{"compound": "Dy2Fe12Al5", "space_group": "R3m", "method": "DFT-r2SCAN", "volume [Å³ per atom]": 14.4}
{"compound": "orthorhombic Al3Fe2Mn", "space_group": "No. 47", "method": "DFT-r2SCAN", "magnetic moment [μB per atom]": 0.00}